DFT results

- (010) OI-hafnium oxide surface, 10.0 Å film: HSE06 calculated VBM–CBM gap 5.39 eV [experiment: bulk HfO2 (phase not stated): band gap 5.8 eV (approximate)]
- (10-10) Ga6Ni2Co surface in No. 164, 10.4 Å film: HSE06 calculated VBM–CBM gap 0.00 eV